formula, system, functional, remark, quadrupole coupling C_Q of ¹⁷O [MHz]
a-InGaZnO4 at a low density of 4.75 g/cm³, "O atom (bonded to 2 In and 2 Zn; 2.62 Å from the defect) at an O vacancy (charge 0; the missing O was bonded to 2 In and 1 Ga; nearest metals Ga at 1.4 Å, In at 1.7 Å, In at 2.3 Å, Ga at 3.3 Å and Zn at 3.8 Å)", HSE06 on r²SCAN geometries, "such values missed their lab check; a learned potential made the glass; the sign means little, as η is near 1", -3.12